DFT results

the reaction acac* + HCOOH* → Hacac* + HCOO* on Rh(211), Hacac: acetylacetone (enol), acac: acetylacetonate | harmonic transition-state theory on RPBE//rev-vdW-DF2 (remark: the saddle has no imaginary mode on a rigid slab; the barrier may be too low, as DFT didn't follow the whole path; the saddle is mainly another motion than the bond's breaking) | log10(k_f/s⁻¹) at 200 °C, per site at unit coverages 8.0 | log10(k_f/s⁻¹) at 300 °C, per site at unit coverages 8.5 | log10(k_f/s⁻¹) at 400 °C, per site at unit coverages 8.9 | log10 of the reverse reaction rate per site in s⁻¹ at unit coverages and 300 °C 5.0
CCCCC* decomposition to CCC* + C2* on an Si-terminated MnP-type RhSi(011) slab with axes labelled so that b < a < c | harmonic transition-state theory on optB88-vdW//rev-vdW-DF2 (remark: the same calculation in rev-vdW-DF2 missed its lab check on barriers; a much lower path may exist) | 200 °C forward rate constant, log10(k/s⁻¹) -6.0 | 300 °C forward rate constant, log10(k/s⁻¹) -2.7 | 400 °C forward rate constant, log10(k/s⁻¹) -0.4 | log10 of the reverse reaction rate per site in s⁻¹ at unit coverages and 300 °C 4.3
the reaction MoO2Cl2* → MoO2Cl* + Cl* on Mo(110) precovered with 10.7 Si per nm², 1.12 nm² cell | harmonic transition-state theory on RPBE//rev-vdW-DF2 (remark: an adsorbed state may be short-lived; may be too fast, as any rise to the separated fragments isn't counted) | 200 °C forward rate constant, log10(k/s⁻¹) 10.5 | 300 °C forward rate constant, log10(k/s⁻¹) 10.9 | 400 °C forward rate constant, log10(k/s⁻¹) 11.2
the reaction HCOO* → CO2* + H* on Cu(111) | harmonic transition-state theory on r2SCAN+rVV10//rev-vdW-DF2 (remark: the same calculation in rev-vdW-DF2 missed its lab check on barriers) | 200 °C forward rate constant, log10(k/s⁻¹) 2.7 | 300 °C forward rate constant, log10(k/s⁻¹) 4.6 | 400 °C forward rate constant, log10(k/s⁻¹) 6.0 | log10 of the reverse reaction rate per site in s⁻¹ at unit coverages and 300 °C 5.0
CH3CH2CH2CH3* dissociation to CH3CH2CH2CH2* + H* at the (211) surface of iridium | harmonic transition-state theory on optB88-vdW//rev-vdW-DF2 (remark: the same calculation in rev-vdW-DF2 missed its lab check on barriers) | 200 °C forward rate constant, log10(k/s⁻¹) 8.5 | 300 °C forward rate constant, log10(k/s⁻¹) 9.1 | 400 °C forward rate constant, log10(k/s⁻¹) 9.6 | log10 of the reverse reaction rate per site in s⁻¹ at unit coverages and 300 °C 4.8 | log10 of the reaction probability per incident gas molecule at 300 °C -0.2
the reaction cyclo[C(CH2CH3)CH2CH2CH2CH2]* → cyclo[C(CH2CH3)CH2CH2CH2CH]* + H* on Ni/Si-terminated NiSi(111) | harmonic transition-state theory on optB88-vdW//rev-vdW-DF2 (remark: the same calculation in rev-vdW-DF2 missed its lab check on barriers) | 200 °C forward rate constant, log10(k/s⁻¹) -0.6 | 300 °C forward rate constant, log10(k/s⁻¹) 1.8 | 400 °C forward rate constant, log10(k/s⁻¹) 3.4 | log10 of the reverse reaction rate per site in s⁻¹ at unit coverages and 300 °C -1.5
elementary step CHC* + * → C2* + H* on tetragonal WSi2(112) with Si termination | harmonic transition-state theory on optB88-vdW//rev-vdW-DF2 (remark: the same calculation in rev-vdW-DF2 missed its lab check on barriers; a much lower path may exist) | 200 °C forward rate constant, log10(k/s⁻¹) -5.1 | 300 °C forward rate constant, log10(k/s⁻¹) -1.8 | 400 °C forward rate constant, log10(k/s⁻¹) 0.5 | log10 of the reverse reaction rate per site in s⁻¹ at unit coverages and 300 °C 5.7
the reaction SiF4* → SiF3* + F* on Ru(0001) | harmonic transition-state theory on r2SCAN+rVV10//rev-vdW-DF2 (remark: the same calculation in rev-vdW-DF2 missed its lab check on barriers; DFT didn't follow the whole path) | 200 °C forward rate constant, log10(k/s⁻¹) 6.5 | 300 °C forward rate constant, log10(k/s⁻¹) 7.5 | 400 °C forward rate constant, log10(k/s⁻¹) 8.1 | log10 of the reverse reaction rate per site in s⁻¹ at unit coverages and 300 °C 6.4 | log10 of the reaction probability per incident gas molecule at 300 °C -4.7
cleavage of chlorine from surface-bound SiCl2N(CH3)2, with SiClN(CH3)2 and Cl both staying adsorbed, on C54-TiSi2(111) terminated by silicon | harmonic transition-state theory on r2SCAN+rVV10//rev-vdW-DF2 (remark: the same calculation in rev-vdW-DF2 missed its lab check on barriers) | 200 °C forward rate constant, log10(k/s⁻¹) 4.5 | 300 °C forward rate constant, log10(k/s⁻¹) 5.9 | 400 °C forward rate constant, log10(k/s⁻¹) 6.9 | log10 of the reverse reaction rate per site in s⁻¹ at unit coverages and 300 °C 8.7
elementary step W(CH3)6* + * → W(CH3)5* + CH3* on W(110) | harmonic transition-state theory on rev-vdW-DF2 (remark: this method missed its lab check on barriers) | 200 °C forward rate constant, log10(k/s⁻¹) 11.7 | 300 °C forward rate constant, log10(k/s⁻¹) 11.8 | 400 °C forward rate constant, log10(k/s⁻¹) 11.8 | log10 of the reverse reaction rate per site in s⁻¹ at unit coverages and 300 °C -24.0 | log10 of the reaction probability per incident gas molecule at 300 °C 0.0
surface reaction TaI5* + SiI3* ⟶ TaI4* + SiI4* on the Si-terminated TaSi2(10-12) slab | harmonic transition-state theory on optB88-vdW//rev-vdW-DF2 (remark: the same calculation in rev-vdW-DF2 missed its lab check on barriers; close to its periodic image, so may depend on the cell's size; a lower path, on which other bonds change too, may exist; the barrier may be far too high, as the path may not begin at the reactant's lowest pose; further bonds break past the saddle) | log10(k_f/s⁻¹) at 200 °C, per site at unit coverages 6.1 | log10(k_f/s⁻¹) at 300 °C, per site at unit coverages 7.3 | log10(k_f/s⁻¹) at 400 °C, per site at unit coverages 8.1 | log10 of the reverse reaction rate per site in s⁻¹ at unit coverages and 300 °C 10.0
the reaction CH3CC* → CH3* + C2* on Al-terminated RuAl(100) | harmonic transition-state theory on optB88-vdW//rev-vdW-DF2 (remark: the same calculation in rev-vdW-DF2 missed its lab check on barriers) | 200 °C forward rate constant, log10(k/s⁻¹) 2.0 | 300 °C forward rate constant, log10(k/s⁻¹) 3.9 | 400 °C forward rate constant, log10(k/s⁻¹) 5.3 | log10 of the reverse reaction rate per site in s⁻¹ at unit coverages and 300 °C 3.6